Simulation summary

When tetragonal FeNi2PdN (P4/mmm) is calculated with DFT (r2SCAN) (remark: metallic, and in good metals electrons carry most of the heat), the B/G is 2.63, the longitudinal sound velocity is 6.02 km/s, the transverse sound velocity is 3.02 km/s, the average elastic wave velocity vm is 3.39 km/s, the T_Debye is 454 K and the κL,min is 1.4 W/m·K.

When monoclinic Rb3Pa2NpTe6 (C2/m) is calculated with r2SCAN+rVV10, the formation energy from the elements is -1.23 eV atom⁻¹.

We ran DFT (r2SCAN) on Ca3Au4Al4 (Immm) and found that its Im ε_inter at ħω = 0.5 eV is 76, its Im ε_inter at ħω = 0.75 eV is 51, its Im ε_inter at ħω = 1 eV is 26, its Im ε_inter at ħω = 1.25 eV is 23, its Im ε_inter at ħω = 1.5 eV is 20 and its Im ε_inter at ħω = 2 eV is 12.

We ran DFT (r2SCAN) on cubic KCaCoH6 (F-43m) and found that its shortest Co–H distance is 1.54 Å, its shortest Ca–H distance is 2.60 Å and its shortest K–H distance is 2.60 Å.

We ran DFT (r2SCAN) on tetragonal Zr4ZnP (P4/mcc) and found that its ħω_p (intraband, unscreened) is 3.14 eV, its minimum unscreened plasma energy over polarizations is 2.90 eV, its energy of the lowest-lying plasmon is 17.29 eV, its negative of the ratio of the real to the imaginary part of the permittivity at 633 nm is 0.14, its fraction of incident sunlight absorbed by an opaque specimen is 40 % and its visible light transmission (VLT) through a 10 nm film is 24 %.

We ran DFT (r2SCAN) on orthorhombic ZrNi2Pt (Cmcm) and found that its formation energy from the elements is -0.71 eV atom⁻¹.

When RhTe6Br3 (R-3c) is calculated with r2SCAN+rVV10, the calculated band gap is 1.30 eV.

When triclinic Er2CuGe4O12 (P-1) is calculated with DFT (r2SCAN), the electron effective mass for density of states calculations is 7.4 m0, the effective DOS Nc (T = 300 K) is 5.1e+20 cm⁻³, the energy of the next same-spin conduction band above the lowest conduction band is 1.43 eV, the exchange splitting between the conduction band minima of the two spin channels is 1.41 eV, the effective hole mass is 3.6 m0 and the effective hole mass for density of states calculations is 3.9 m0.

When MnMoF5 (C2/c) is calculated with hybrid DFT (HSE06), the calculated Eg^dir is 3.82 eV.

When Sc2H (Pna21) is calculated with DFT (r2SCAN), the average QTAIM atomic volume of Sc is 18.4 Å³ and the average QTAIM atomic volume of H is 9.7 Å³.

We ran DFT (r2SCAN) on orthorhombic Ca3Fe2Sn7 (Cmmm) and found that its calcium 3d density of states at the Fermi energy per eV per calcium atom is 0.28, its iron 3d density of states at the Fermi energy per eV per iron atom is 1.14, its tin 5s density of states at the Fermi energy per eV per tin atom is 0.052 and its tin 5p density of states at the Fermi energy per eV per tin atom is 0.36.

We ran DFT (r2SCAN) on monoclinic Ag5AuSn (C2/c) and found that its closest Ag–Ag contact distance is 2.77 Å, its shortest Ag–Au distance is 2.78 Å and its shortest Ag–Sn distance is 2.84 Å.

We ran DFT (r2SCAN) on monoclinic Ti4Ni2Ga5 (P2/m) and found that its titanium 3d density of states at the Fermi energy per eV per titanium atom is 0.67, its nickel 3d density of states at the Fermi energy per eV per nickel atom is 0.41, its gallium 4s density of states at the Fermi energy per eV per gallium atom is 0.022 and its gallium 4p density of states at the Fermi energy per eV per gallium atom is 0.16.

When CuFeAlO4 (C2221) is calculated with r2SCAN+U, the separation of the two highest valence bands in the VBM spin channel is 0.06 eV.

When K3MnCl7 (P4/mbm) is calculated with r2SCAN+U+rVV10, the formation energy from the elements is -1.69 eV atom⁻¹.

We ran r2SCAN+rVV10 on tetragonal AgCuIn2Te4 (I-42m) and found that its C11 is 62.8 GPa, its C12 is 42.2 GPa, its C13 is 41.6 GPa, its C33 is 62.3 GPa, its C44 is 24.3 GPa and its C66 is 24.4 GPa.